1. amorphous Ga-Zn oxide (Ga:Zn = 1:2), O atom (neighbours Ga at 1.88 Å (which has 4 O), Zn at 1.90 Å (3 O), Zn at 1.94 Å (4 O), Zn at 2.31 Å (5 O); 2.48 Å from the defect) at an O vacancy holding one H (charge +1; as H on metal; the missing O was bonded to 1 Ga and 2 Zn; nearest metals Ga at 1.7 Å, Zn at 2.0 Å, Zn at 2.1 Å, Ga at 3.0 Å and Zn at 3.4 Å): r2SCAN ΔSCF (remark: not checked against measurements; a learned potential made the glass; without the cell's charged background, about 0.2 eV higher per unit of positive charge) O 1s binding energy relative to the average for oxygen in the defect-free film 0.32 eV
2. amorphous In-Zn oxide (In:Zn = 1:3), O atom (neighbours Zn at 1.91 Å (which has 4 O), Zn at 2.02 Å (5 O), In at 2.07 Å (3 O); 3.0 Å from the defect) at an O vacancy holding one H (charge -1; as H on metal; the missing O was bonded to 3 In and 1 Zn; nearest metals Zn at 1.8 Å, In at 1.9 Å, Zn at 2.0 Å, In at 2.8 Å and In at 3.7 Å): HSE06 ΔSCF on r2SCAN geometries (remark: not checked against measurements; a learned potential made the glass; it may ionize in a larger cell; metals trap two of the electrons, and in HSE06 such forms are almost never as stable as charge +1; includes a lasting rearrangement of the glass; without the cell's charged background, about 0.2 eV higher per unit of positive charge) O 1s binding energy relative to the average for oxygen in the defect-free film -1.73 eV
3. α-cristobalite SiO₂(101) slab with single (Q3) silanols at a coverage of 4.9 nm⁻², O atom (in C3H9O4Si; bonded to 2 O) of the adsorbed product of the step O-SiHMe(OEt)* + O3 → O-SiH(OEt)(OOOMe)* (earlier: SiHMe(OEt)2 binds at O-H and loses OEt as EtOH), coverage 0.61 per nm²: HSE06 ΔSCF on r2SCAN+rVV10 geometries (remark: not checked against measurements; the product may have lower forms; less sure, as electrons probably drifted into a level that the hole pulls down) O 1s core-level shift relative to O bonded to 2 O in gas-phase O₃ -6.80 eV
4. hydroxylated monoclinic ZrO₂ (1̄11) facet with 4.5 μ-OH groups per nm², O atom (bonded to C and Si, and to Zr of the surface; accepting an H bond from O; one of 3 alike) of intact adsorbed Si(nPr)(OMe)3, coverage 0.75 per nm²: r2SCAN ΔSCF on r2SCAN+rVV10 geometries (remark: not checked against measurements; a bond of the surface opens) core-level O 1s binding-energy shift (relative to O bonded to C and Si in gaseous Si(nPr)(OMe)3) -0.36 eV, initial-state part of the O 1s shift (relative to O bonded to C and Si in gaseous Si(nPr)(OMe)3) 1.21 eV, final-state (screening) part of the O 1s shift (relative to O bonded to C and Si in gaseous Si(nPr)(OMe)3) -1.57 eV
5. m-phase HfO₂(010) film between TiN(001) contacts, O atom (bonded to 1 Mg at 2.05 Å and 3 Hf at 2.11 to 2.19 Å; bonded to the added Mg; 4.3 Å into the monoclinic HfO2(010) from the electrode's outer plane) at Mg on Hf's site (3.2 Å into the monoclinic HfO2(010) from the electrode's outer plane) in a stack: LAK ΔSCF on r2SCAN geometries (remark: atoms' shifts narrowly missed their lab check; one small model of the interface; the stack has a lower, rebuilt form; the shift's zero is unsure by a few tenths of an eV) O 1s core-level binding-energy shift ΔEB from the mean peak position 3 to 5.5 Å from the metal in monoclinic HfO₂(010) with the defect absent -0.01 eV
6. amorphous In-Ga-Zn oxide (In:Ga:Zn = 4:1:1), O atom (neighbours Ga at 1.85 Å (which has 4 O), Zn at 1.92 Å (5 O), In at 2.17 Å (6 O)), defect-free, quenched sample 6: LAK ΔSCF on r2SCAN geometries (remark: not checked against measurements; a learned potential made the glass) O 1s binding energy relative to the average for oxygen in the defect-free film 0.37 eV
7. bare Ge(100), with buckled dimers (p(2×2)), O atom (bonded to 2 O) of intact adsorbed O3, coverage 0.78 per nm²: r2SCAN ΔSCF on r2SCAN+rVV10 geometries (remark: not checked against measurements; at best metastable, as a reacted form is lower; less sure, as electrons probably drifted into a level that the hole pulls down) O 1s core-level shift relative to O bonded to 2 O in gas-phase O₃ -9.39 eV, final-state relaxation contribution to the O 1s core-level shift, referenced to O bonded to 2 O in the free O₃ molecule -4.10 eV
8. amorphous multicomponent oxide with In, Ga and Zn cations in a mole ratio of 5:1:6, O atom (of a hydroxyl; neighbours Zn at 1.94 Å (which has 4 O), In at 2.14 Å (5 O); H at 0.976 Å; 0.98 Å from the defect) at interstitial H (charge -1; as a hydroxyl; nearest metals Zn at 2.3 Å, In at 2.5 Å, Ga at 2.8 Å, In at 3.0 Å and Zn at 3.2 Å): HSE06 ΔSCF on r2SCAN geometries (remark: a learned potential made the glass; it may ionize in a larger cell; metals trap two of the electrons, and in HSE06 such forms are almost never as stable as charge +1; includes a lasting rearrangement of the glass; without the cell's charged background, about 0.2 eV higher per unit of positive charge) O 1s binding energy relative to the average for oxygen in the defect-free film 1.31 eV
9. tetragonal SrTiO₃, Au_Ti, charge +1, atom: O with 1 Au at 1.98 Å, 1 Ti at 2.01 Å and 4 Sr at 2.58 to 3.00 Å, 2.0 Å from the defect: HSE06 ΔSCF on r2SCAN geometries (remark: such values missed their lab check) O 1s binding energy shift with respect to the corresponding site in the pristine bulk 0.59 eV, O 1s BE shift referenced to the mean over O sites in the pristine host 0.58 eV
10. amorphous In-Ga oxide (In:Ga = 3:1), O atom (neighbours In at 2.06 Å (which has 6 O), In at 2.06 Å (5 O), In at 2.17 Å (6 O)), defect-free, quenched sample 8: r2SCAN ΔSCF (remark: not checked against measurements; a learned potential made the glass) O 1s binding energy relative to the average for oxygen in the defect-free film -0.55 eV
11. Ga₂O₃ (amorphous), O atom (neighbours Ga at 1.85 Å (which has 4 O), Ga at 1.91 Å (3 O), Ga at 1.92 Å (4 O); 2.61 Å from the defect) at interstitial H (charge -1; as H on metal; nearest metals Ga at 1.5 Å, Ga at 2.2 Å, Ga at 2.7 Å, Ga at 2.8 Å and Ga at 2.9 Å): r2SCAN ΔSCF (remark: not checked against measurements; a learned potential made the glass; usually not the lowest form at this charge; without the cell's charged background, about 0.2 eV higher per unit of positive charge) O 1s binding energy relative to the average for oxygen in the defect-free film -0.01 eV
12. clean In₀.₅Ga₀.₅As(110), O atom (in OH; bonded to H, and to As of the surface; donating an H bond to O) of reacted H2O2 (split into OH (on As) and OH (on Ga)), coverage 0.69 per nm²: HSE06 ΔSCF on r2SCAN+rVV10 geometries (remark: not checked against measurements; the alloy is an ordered stand-in; other products may be lower) O 1s binding energy shift relative to the O atom bonded to H and O in gas-phase H₂O₂ -5.35 eV
13. orthorhombic Hf₀.₅Zr₀.₅O₂(100)/amorphous SiO₂ stack, O atom (bonded to 1 Si at 1.62 Å and 1 Hf at 2.11 Å with an angle of 100°; 4.8 Å from the defect's centre; 0.8 Å into the amorphous SiO2 from the interface) at an O vacancy with 2 La in place of Hf and Zr beside it (charge -2; 0.8 Å into the orthorhombic Hf0.5Zr0.5O2 from the interface) in a stack: HSE06 ΔSCF (remark: atoms' shifts narrowly missed their lab check; one small model of the interface; the alloy is an ordered stand-in; includes this model's interface dipole) oxygen 1s binding-energy shift relative to the mean line inside defect-free orthorhombic Hf₀.₅Zr₀.₅O₂ -0.35 eV
14. indium gallium oxide (amorphous, 2 In per 1 Ga), O atom (of a hydroxyl; neighbours In at 2.19 Å (which has 6 O), In at 2.23 Å (6 O), Ga at 2.24 Å (6 O); H at 0.981 Å; 0.98 Å from the defect) at interstitial H (charge -1; as a hydroxyl; nearest metals Ga at 2.6 Å, In at 2.7 Å, In at 2.7 Å, In at 2.8 Å and Ga at 3.0 Å): HSE06 ΔSCF on r2SCAN geometries (remark: a learned potential made the glass; it may ionize in a larger cell; metals trap two of the electrons, and in HSE06 such forms are almost never as stable as charge +1; without the cell's charged background, about 0.2 eV higher per unit of positive charge) O 1s binding energy relative to the average for oxygen in the defect-free film 1.61 eV
15. amorphous In2O3, O atom (of a hydroxyl; neighbours In at 2.14 Å (which has 5 O), In at 2.28 Å (5 O), In at 2.34 Å (6 O); H at 1.027 Å; 1.03 Å from the defect) at interstitial H (charge +1; as a hydroxyl; nearest metals In at 2.6 Å, In at 2.7 Å, In at 2.7 Å, In at 2.9 Å and In at 2.9 Å): r2SCAN ΔSCF (remark: a learned potential made the glass; without the cell's charged background, about 0.2 eV higher per unit of positive charge) O 1s binding energy relative to the average for oxygen in the defect-free film 1.20 eV
16. all-amorphous Al₂O₃-on-InGaZn₄O₇ stack, O atom (bonded to 1 O at 1.45 Å, 1 Zn at 2.06 Å and 2 In at 2.24 to 2.27 Å; 3.5 Å from the defect's centre; 5.2 Å into the amorphous InGaZn4O7 from the interface) at interstitial O (charge 0; 2.5 Å into the amorphous InGaZn4O7 from the interface) in a stack: r2SCAN ΔSCF on HSE06 geometries (remark: atoms' shifts narrowly missed their lab check; one small model of the interface; includes a wider rearrangement of the stack; atoms move off their sites) XPS binding-energy shift of O 1s from the same atom's defect-free value 2.89 eV
17. bare Pt(111), O atom (in O2; bonded to O, and to Pt of the surface) of reacted O3 (split into O2 (on Pt) and O (on Pt)), coverage 0.94 per nm²: PBEsol ΔSCF on r2SCAN+rVV10 geometries (remark: not checked against measurements; other products may be lower) O 1s XPS BE shift (ref. O bonded to O in O₃ gas, adsorbate-free surface WF added) -5.10 eV
18. indium gallium oxide (amorphous, 1 In per 1 Ga), O atom (neighbours Ga at 1.86 Å (which has 5 O), In at 2.07 Å (4 O), In at 2.16 Å (5 O); 2.78 Å from the defect) at an O vacancy (charge 0; the missing O was bonded to 3 In and 1 Ga; nearest metals Ga at 1.6 Å, In at 2.1 Å, In at 2.3 Å, In at 2.6 Å and In at 3.2 Å): r2SCAN ΔSCF (remark: not checked against measurements; a learned potential made the glass) O 1s binding energy relative to the average for oxygen in the defect-free film -0.15 eV
19. a-InGaZnO₄ (cooling rate 270 K/ps), O atom (neighbours Ga at 1.91 Å (which has 5 O), Ga at 1.91 Å (5 O), In at 2.20 Å (5 O); 3.59 Å from the defect) at an O vacancy with one H 3.6 Å away (charge -1; as H on metal; the missing O was bonded to 2 In and 1 Ga; the metals nearest to the vacant site are Zn at 1.5 Å, In at 1.9 Å, Zn at 2.1 Å, Zn at 2.6 Å and Ga at 3.0 Å): r2SCAN ΔSCF (remark: not checked against measurements; a learned potential made the glass; metals trap two of the electrons, and in HSE06 such forms are almost never as stable as charge +1; includes a lasting rearrangement of the glass; without the cell's charged background, about 0.2 eV higher per unit of positive charge) O 1s binding energy relative to the average for oxygen in the defect-free film -0.24 eV
20. 2H-MoS₂ (P6₃/mmc, no. 194), (O_S–Ta_Mo) defect complex, 2H polytype, at the measured lattice, charge -1, atom: O with 1 Ta at 2.06 Å and 2 Mo at 2.08 Å, part of the defect: r2SCAN ΔSCF (remark: such values missed their lab check) O 1s binding energy minus that of oxygen substituting for sulfur in charge state 0 -0.51 eV, initial-state term of ΔEB(O 1s) (reference: O on the S site, defect charge 0) -0.66 eV, final-state screening term in ΔEB(O 1s) relative to O_S(q = 0) 0.15 eV
21. all-amorphous HfO₂-on-In₃GaZn₂O₈ stack, O atom (bonded to 3 Hf at 2.00 to 2.10 Å; 2.3 Å from the defect's centre; 3.2 Å into the amorphous HfO2 from the interface) at an O vacancy (charge +2; 5.5 Å into the amorphous HfO2 from the interface) in a stack: HSE06 ΔSCF (remark: atoms' shifts narrowly missed their lab check; one small model of the interface; includes a wider rearrangement of the stack; atoms move off their sites; not converged with the cell's size) ΔEB(O 1s) referenced to the average line position inside the a-HfO₂ layer without the defect 0.30 eV
22. SiO₂/4H-SiC structure with polar interfaces, O atom (bonded to 3 Si at 1.82 to 1.90 Å; 2.6 Å from the defect's centre; 0.4 Å into the 4H-SiC from the interface at the C face (000-1) of 4H-SiC) at a Si vacancy (charge +2; 1.4 Å into the 4H-SiC from the interface at the C face (000-1) of 4H-SiC) in a stack: r2SCAN ΔSCF on HSE06 geometries (remark: atoms' shifts narrowly missed their lab check; one small model of the interface; atoms move off their sites) XPS binding-energy shift of O 1s from the same atom's defect-free value 2.39 eV
23. amorphous multicomponent oxide with In, Ga and Zn cations in a mole ratio of 5:1:3, O atom (neighbours Zn at 1.99 Å (which has 3 O), In at 2.13 Å (5 O), In at 2.25 Å (6 O), In at 2.41 Å (5 O); 2.51 Å from the defect) at an O vacancy (charge 0; the missing O was bonded to 2 In and 2 Zn; nearest metals Zn at 1.6 Å, Zn at 1.7 Å, In at 2.0 Å, In at 2.3 Å and Ga at 3.3 Å): HSE06 ΔSCF on r2SCAN geometries (remark: not checked against measurements; a learned potential made the glass; the structure isn't a minimum in HSE06) O 1s binding energy relative to the average for oxygen in the defect-free film -0.57 eV
24. indium gallium oxide (amorphous, 1 In per 5 Ga), O atom (of a hydroxyl; neighbours Ga at 1.90 Å (which has 4 O), Ga at 2.06 Å (5 O); H at 0.977 Å; 0.98 Å from the defect) at interstitial H (charge +1; as a hydroxyl; nearest metals Ga at 2.4 Å, Ga at 2.6 Å, Ga at 2.9 Å, Ga at 2.9 Å and In at 3.1 Å): HSE06 ΔSCF on r2SCAN geometries (remark: a learned potential made the glass; includes a lasting rearrangement of the glass; without the cell's charged background, about 0.2 eV higher per unit of positive charge) O 1s binding energy relative to the average for oxygen in the defect-free film 1.45 eV